Crystal	Method	Remark	Minimum activation energy for surface diffusion by hopping [eV]
one Mn atom adsorbed on the Ru(0001) slab with an applied equibiaxial tensile strain of 3%	GGA-PBEsol	not checked against measurements	0.263